Calculated properties

- cubic HfN(100) with a cubic BaF₂(111) overlayer: r²SCAN+rVV10 (remark: an idealized interface; this method failed its lab check) inverse interfacial capacitance density in the static limit -1.4 m²/F, added EOT (electronic + ionic response) -0.5 angstrom
- Pnnm CuSe2(101) on Pca21 PtGeSe(010): r²SCAN+rVV10 (remark: this method failed a lab check: work of separation) work of separation per unit area 0.73 J/m²
- hexagonal WN(101̄2) with a cubic MgAl₂O₄(100) overlayer: r²SCAN+rVV10 (remark: this method missed its lab check) bulk static εzz of the film material (z along the film normal) 7.88, bulk high-frequency dielectric constant of the film material along the film normal 2.94
- Si/Ge₀.₃₇₅Si₀.₆₂₅ heterostructure on a (001) Si substrate: HSE06 + SOC CBM of Ge0.375Si0.625 relative to Si 0.125 eV, VBM of Si relative to Ge0.375Si0.625 -0.392 eV, calculated bandgap of Si 1.123 eV, calculated bandgap of Ge0.375Si0.625 0.856 eV
- Ta(110)/wurtzite-structured AlN(112̄0) stack: r²SCAN+rVV10 with HSE06 band edges n-type Schottky barrier height 2.45 eV
- tetragonal HgCdTe₂(001) [zincblende (100)] with a cubic ScAl₃(100) overlayer: r²SCAN+rVV10 shortest distance across the interface 2.70 angstrom, interface dipole barrier -0.46 eV
- Sb substituting for Si at the NiSi(212)/Si(001) interface, 1.69×10¹⁴/cm²: HSE06 hybrid DFT (remark: the contact is strongly strained; a lone dopant may differ; an idealized interface; the same calculation in r2SCAN failed its lab check) relative energy when substituting for Si in the bulk-like region of Si (main interface site = 0) 1.05 eV, energy at the substitutional site in the third Si atomic layer relative to the main interface site 0.29 eV, energy change on moving the impurity from the main interface site to a substitutional site in the second atomic layer of Si 0.16 eV, energy on the substitutional site in the first atomic layer of Si relative to the main interface site 0.00 eV, relative energy (Si site in bulk-like NiSi vs. main interface site) 1.11 eV
- Cr₃Ga–GaN(0001̄) interface: r2SCAN meta-GGA interfacial energy 2.41 J/m²
- kesterite Cu₂ZnSnS₄(100) contacted by orthorhombic NiGe(001): r²SCAN+rVV10 with HSE06 band edges (remark: this method failed a lab check: a barrier's change between two metals on one substrate) n-type Schottky barrier height 0.56 eV, p-type Schottky barrier height 0.77 eV
- Au–AlSb(001) interface: r2SCAN meta-GGA interfacial energy -0.19 J/m²
- tetragonal InGaSb₂(100) [zincblende (110)] with a zinc-blende ZnTe(110) overlayer, fit 3: r²SCAN+rVV10 work of separation per unit interface area 0.47 J/m², minimum film–substrate interatomic distance 2.41 angstrom, interface dipole potential step 0.01 eV
- triclinic Te₃SeO₈(001) with a β′-TaRu(110) overlayer: r²SCAN+rVV10 (remark: this method failed a lab check: work of separation) work of separation per unit area 4.07 J/m²
- bilayer AlGeTe3: r²SCAN+rVV10 (remark: this method failed a lab check: work of separation) separation energy per unit area 0.245 J/m²
- monoclinic La₂Si₂O₇(001) with a CsCl-type TmTl(111) overlayer: r²SCAN+rVV10 (remark: this method failed a lab check: work of separation) work of separation per unit area 2.04 J/m²
- cubic C(100) with an orthorhombic Y₃TaO₇(010) overlayer: r²SCAN+rVV10 shortest distance across the interface 1.25 angstrom
- trigonal Se(101̄0) grown on orthorhombic BaPdS₂(010): r²SCAN+rVV10 with HSE06 band edges VBM of Se relative to BaPdS₂ -0.14 eV, CBM of Se relative to BaPdS₂ 0.23 eV